First-principles data

[r²SCAN+rVV10] Na5BaI7 (Cmcm, no. 63): shear modulus G = 10 GPa, Young's modulus = 25 GPa
[PBEsol] InIrO4 (Cmmm): shear modulus G = 73 GPa, Young's modulus = 194 GPa
[r²SCAN] CuMgV2O7 (Cc, no. 9): shear modulus G = 32 GPa, Young's modulus = 84 GPa
[r²SCAN] Fe2Co5Si (Pbam, no. 55): shear modulus G = 88 GPa, Young's modulus = 230 GPa
[r²SCAN] Hg4CdSe5 (I-4): shear modulus G = 14 GPa, Young's modulus = 38 GPa
[r²SCAN+rVV10] La2SnTe (R-3m): shear modulus G = 28 GPa, Young's modulus = 71 GPa
[r²SCAN] TiGeSb (P4/nmm): shear modulus G = 86 GPa, Young's modulus = 203 GPa
[r²SCAN+rVV10] SbTeSe4 (P-1, no. 2): shear modulus G = 11 GPa, Young's modulus = 27 GPa